Calculated properties

Within rev-vdW-DF2, Ru(tmm)(CO)3 adsorbed on Ru(0001) precovered with 5.0 O per nm² (1.59 nm² cell, tmm: trimethylenemethane) is found to have an adsorbate net charge from Bader charge analysis of -0.70 e, an adsorption-induced work function shift Δφ of -0.45 eV and a maximum harmonic vibrational wavenumber of the adsorbate of 3114 1/cm.
Within rev-vdW-DF2, MoCl2 adsorbed on Mo(110) is found to have an adsorbate net charge from Bader charge analysis of -0.68 e, an adsorption-induced work function change at a coverage of one adsorbate per 1.12 nm² of -0.07 eV and a maximum harmonic vibrational wavenumber of the adsorbate of 325 1/cm.
CHC adsorbed on Ir(111) already carrying 4.8 CH3C adsorbates per square nanometre (surface cell area 1.03 nm²) was studied in rev-vdW-DF2, where its adsorbate net charge from Bader charge analysis equals -0.49 e, its adsorption-induced work function shift Δφ equals -0.18 eV and its maximum harmonic vibrational wavenumber of the adsorbate equals 3142 1/cm.
AlCl3 on a Si(100)-(2×1) slab whose dimer atoms each carry one Cl (intact molecule, surface coverage 0.85 nm^-2) was studied in r2SCAN+rVV10, where its Q_Bader(adsorbate), net equals 0.00 e and its vacuum level shift upon adsorption equals 0.72 eV.
AlHCp adsorbed on Al-terminated Al3Ta(110) was studied in rev-vdW-DF2, where its adsorbate net charge from Bader charge analysis equals -0.46 e, its adsorption-induced work function change at a coverage of one adsorbate per 1.4 nm² equals -0.35 eV and its maximum harmonic vibrational wavenumber of the adsorbate equals 3129 1/cm.
Within rev-vdW-DF2, CH3C(O)O adsorbed on Rh(111) is found to have an adsorbate net charge from Bader charge analysis of -0.49 e, an adsorption-induced work function change at a coverage of one adsorbate per 1.01 nm² of -0.60 eV and a maximum harmonic vibrational wavenumber of the adsorbate of 3072 1/cm.
CH2CCH* on Si-terminated PtSi(011) (setting with b < a < c) was studied in rev-vdW-DF2, where its adsorbate net charge from Bader charge analysis equals -1.37 e, its adsorption-induced work function change at a coverage of one adsorbate per 1.58 nm² equals -0.22 eV and its maximum harmonic vibrational wavenumber of the adsorbate equals 3114 1/cm.
Within rev-vdW-DF2, Mo(NH)(OH)Cl adsorbed on Mo/N-terminated β-Mo2N(001) is found to have an adsorbate net charge from Bader charge analysis of -1.00 e, an adsorption-induced work function change at a coverage of one adsorbate per 1.08 nm² of -0.01 eV and a maximum harmonic vibrational wavenumber of the adsorbate of 3606 1/cm.
Within r2SCAN+rVV10, SiH4 adsorbed on α-cristobalite SiO2(101) with 4.9 OCH3 per nm² (intact molecule, surface coverage 0.61 nm^-2) is found to have a Q_Bader(adsorbate), net of 0.01 e and a vacuum level shift upon adsorption of 0.17 eV.
adsorption structure of H2O2 on bare, non-hydroxylated α-Al2O3(0001) (intact molecule, surface coverage 0.73 nm^-2) was studied in r2SCAN+rVV10, where its Q_Bader(adsorbate), net equals -0.05 e and its vacuum level shift upon adsorption equals 0.07 eV.
Within rev-vdW-DF2, Ti(NH2)Cl4 adsorbed on N/Ti-terminated TiN(100) is found to have an adsorbate net charge from Bader charge analysis of -1.13 e, an adsorption-induced work function change at a coverage of one adsorbate per 1.07 nm² of 1.97 eV and a maximum harmonic vibrational wavenumber of the adsorbate of 3435 1/cm.
Within r2SCAN+rVV10, Si2H6 adsorbed on hydroxylated anatase TiO2(001), with 4.7 terminal OH per nm² (coverage 0.78 per nm², intact) (remark: the real surface's reconstruction is left out; at best metastable, as a reacted form is lower in r2SCAN+rVV10; some Bader basins are ill defined) is found to have a Q_Bader(adsorbate), net of 0.02 e.
Within rev-vdW-DF2, the CuH/Cu(111) adsorption system is found to have an adsorbate net charge from Bader charge analysis of -0.12 e, an adsorption-induced work function change at a coverage of one adsorbate per 0.9 nm² of -0.38 eV and a maximum harmonic vibrational wavenumber of the adsorbate of 830 1/cm.
CH2OH adsorbed on Al-terminated RuAl(100) was studied in rev-vdW-DF2, where its adsorbate net charge from Bader charge analysis equals -0.91 e, its adsorption-induced work function change at a coverage of one adsorbate per 1.07 nm² equals -0.30 eV and its maximum harmonic vibrational wavenumber of the adsorbate equals 3618 1/cm.
Al(CH3) adsorbed on Al/Ni-terminated NiAl(110) was studied in rev-vdW-DF2, where its adsorbate net charge from Bader charge analysis equals 0.85 e, its adsorption-induced work function change at a coverage of one adsorbate per 0.94 nm² equals -0.36 eV and its maximum harmonic vibrational wavenumber of the adsorbate equals 3020 1/cm.
Within r2SCAN+rVV10, TiCl4 adsorbed on bare ZrN(100) (coverage 0.73 per nm², intact) is found to have a Q_Bader(adsorbate), net of -1.34 e, a ΔWF on adsorption of 1.30 eV and a magnitude of the net Hirshfeld spin moment on the adsorbate of 0.98 μ_B.
c-C(CHC)CHCHCHCH/Co(0001) was studied in rev-vdW-DF2, where its adsorbate net charge from Bader charge analysis equals -0.97 e, its adsorption-induced work function change at a coverage of one adsorbate per 0.85 nm² equals -0.98 eV and its maximum harmonic vibrational wavenumber of the adsorbate equals 3082 1/cm.
Within r2SCAN+rVV10, MgCp2 adsorbed on amorphous HfO2 with 6.7 OH per nm² (coverage 0.84 per nm², intact) (remark: partly dissociated, with a bond stretched by over 18%; one small patch, and a learned potential made the glass) is found to have a Q_Bader(adsorbate), net of 0.12 e and a vacuum level shift upon adsorption of 0.95 eV.
Within r2SCAN+rVV10, O2 adsorbed on a free monolayer of WSe2 (coverage 0.66 per nm², intact) is found to have a Q_Bader(adsorbate), net of -0.01 e, a vacuum level shift upon adsorption of -0.01 eV and a magnitude of the net Hirshfeld spin moment on the adsorbate of 1.99 μ_B.
Co(CH2CHCH)(CO)3 adsorbed on the Al/Co-terminated CoAl(110) surface was studied in rev-vdW-DF2 (remark: the program warned about an electronic state; some starts fell apart, so it may be short-lived), where its adsorbate net charge from Bader charge analysis equals -1.89 e, its adsorption-induced work function change at a coverage of one adsorbate per 1.6 nm² equals 0.24 eV and its maximum harmonic vibrational wavenumber of the adsorbate equals 3020 1/cm.
Within rev-vdW-DF2, CCHCHCHC adsorbed on Ni(111) is found to have an adsorbate net charge from Bader charge analysis of -0.74 e, an adsorption-induced work function change at a coverage of one adsorbate per 0.85 nm² of -0.71 eV and a maximum harmonic vibrational wavenumber of the adsorbate of 3078 1/cm.
Within r2SCAN+rVV10, HNMe2 adsorbed on bare Cu2O(111) (intact molecule, surface coverage 0.81 nm^-2) is found to have a Q_Bader(adsorbate), net of 0.14 e and a vacuum level shift upon adsorption of -0.86 eV.
Hf(NEtMe)4 adsorbed on a free monolayer of h-BN (intact molecule, surface coverage 0.74 nm^-2) was studied in r2SCAN+rVV10, where its Q_Bader(adsorbate), net equals 0.00 e and its vacuum level shift upon adsorption equals -0.03 eV.